[r²SCAN] SrScO [No. 10], no spin: formation energy = -2.1 eV atom⁻¹
[PBEsol] V12Cu3Ga4AlN4 [No. 146]: density = 7.12 g cm⁻³, energy relative to competing phases = -41 meV/atom, density of states at the Fermi energy = 0.47 per eV per atom
[r²SCAN+U] La2Cr2O5 [No. 84]: largest atomic magnetic moment = 2.84 Bohr magnetons, saturation magnetic polarisation Js = 0.00 T, energy by which FM order is favored over the best competing order = -201 meV per magnetic atom
[r²SCAN] Ti4Ta7Mn [No. 131]: bulk modulus B = 146 GPa
[r²SCAN] LiGdHfO4 [No. 58] (remark: the magnetic order is undecided): magnetization M = 1.0 Bohr magnetons per atom
[r²SCAN] MgHfZn2 [No. 160] (remark: the magnetic order is undecided): magnetization M = 0.1 Bohr magnetons per atom
[r²SCAN] AlCr2TiN4 [No. 166]: magnetization M = 0.0 Bohr magnetons per atom
[r²SCAN] BaIr2O6 [No. 83]: density = 8.81 g cm⁻³, energy relative to competing phases = 125 meV/atom, cohesive energy = 5.01 eV atom⁻¹, density of states at the Fermi energy = 0.40 per eV per atom